{"formula": "W3TaMo2Al2", "sg": "Pmm2", "xc": "r2SCAN meta-GGA", "formation energy [eV per atom]": -0.18}